DFT results

When Zr2InN [R3m] is calculated with MACE-MPA-0 (machine-learned potential), the C44 is 64.46 GPa, the Hill-averaged Poisson ratio is 0.299, the polycrystalline longitudinal elastic wave velocity vl is 5.623 km/s, the aggregate shear-wave velocity VS is 3.011 km/s and the θD from the mean sound velocity is 385.5 K.
When BiNiLa [P6_3/mmc] is calculated with PET-OMat-S (machine-learned potential), the C44 is 36.02 GPa, the Hill-averaged Poisson ratio is 0.345, the polycrystalline longitudinal elastic wave velocity vl is 3.393 km/s, the aggregate shear-wave velocity VS is 1.649 km/s and the θD from the mean sound velocity is 188.4 K.
When LiNaCsAs [R3m] is calculated with PBEsol, the C44 is 2.15 GPa and the Hill-averaged Poisson ratio is 0.299.
We ran PBEsol on Sn4PbS5 [R-3m] and found that its C44 is 52.56 GPa, its Hill-averaged Poisson ratio is 0.268, its polycrystalline longitudinal elastic wave velocity vl is 4.264 km/s, its aggregate shear-wave velocity VS is 2.399 km/s and its θD from the mean sound velocity is 275.3 K.
When AlPdMo3Ti3 [R3] is calculated with EAM (force field), the C44 is 83.13 GPa, the Hill-averaged Poisson ratio is 0.331, the polycrystalline longitudinal elastic wave velocity vl is 5.946 km/s, the aggregate shear-wave velocity VS is 2.989 km/s and the θD from the mean sound velocity is 388.2 K.
We ran PET-OMat-S+D3(BJ) (machine-learned potential) on BeMg3Se2Te2 [R3m] and found that its C44 is 14.60 GPa, its Hill-averaged Poisson ratio is 0.331, its polycrystalline longitudinal elastic wave velocity vl is 4.276 km/s, its aggregate shear-wave velocity VS is 2.147 km/s and its θD from the mean sound velocity is 240.5 K.
When CuAuMg2 [P4/mmm] is calculated with PET-OMAD-S (machine-learned potential), the C44 is 62.33 GPa, the Hill-averaged Poisson ratio is 0.324, the polycrystalline longitudinal elastic wave velocity vl is 3.919 km/s, the aggregate shear-wave velocity VS is 1.999 km/s and the θD from the mean sound velocity is 263.3 K.
We ran SevenNet-0 (machine-learned potential) on ZrSc4C4 [I4/m] and found that its C44 is 56.42 GPa, its Hill-averaged Poisson ratio is 0.287, its polycrystalline longitudinal elastic wave velocity vl is 7.506 km/s, its aggregate shear-wave velocity VS is 4.100 km/s and its θD from the mean sound velocity is 557.8 K.
We ran PET-OMat-S (machine-learned potential) on MgCo3Al2 [P4/mmm] and found that its C44 is 114.0 GPa, its Hill-averaged Poisson ratio is 0.222, its polycrystalline longitudinal elastic wave velocity vl is 6.795 km/s, its aggregate shear-wave velocity VS is 4.064 km/s and its θD from the mean sound velocity is 580.4 K.
We ran PET-MAD-S 1.6 (machine-learned potential) on W2Ru2CuAl3 [P4mm] and found that its C44 is 85.91 GPa, its Hill-averaged Poisson ratio is 0.325, its polycrystalline longitudinal elastic wave velocity vl is 5.012 km/s, its aggregate shear-wave velocity VS is 2.552 km/s and its θD from the mean sound velocity is 349.6 K.
When GaZnCsF6 [P312] is calculated with SevenNet-l3i5 (machine-learned potential), the C44 is 10.72 GPa, the Hill-averaged Poisson ratio is 0.328, the polycrystalline longitudinal elastic wave velocity vl is 3.663 km/s, the aggregate shear-wave velocity VS is 1.854 km/s and the θD from the mean sound velocity is 234.8 K.
We ran PBEsol on InSrBa [F-43m] and found that its C44 is 7.39 GPa, its ħω_p (directional average) is 2.271 eV, its orientation-averaged ρλ product is 27.73 10⁻¹⁶ Ω m², its Hill-averaged Poisson ratio is 0.291, its polycrystalline longitudinal elastic wave velocity vl is 2.771 km/s and its aggregate shear-wave velocity VS is 1.505 km/s.